Calculated properties

At the HSE06 hybrid DFT level, Nb$_5$Mn (#123) (+2% uniaxial strain along [100]) shows a calculated band gap of 0.0 eV. At the SCAN level, diyttrium carbide electride (#166) (+1.5% biaxial strain in the (10-10) plane, other dimensions held) shows a calculated band gap of 0.0 eV. Experiment gives unstrained Y2C (R-3m) a band gap of 0 eV (metallic, no gap).